First-principles data

ordered InSb0.5As0.5 (I212121) was studied in PET-OMat-S (machine-learned potential), where its energy relative to the P-4m2 order with 33% unlike pairs equals -4.461 meV/atom.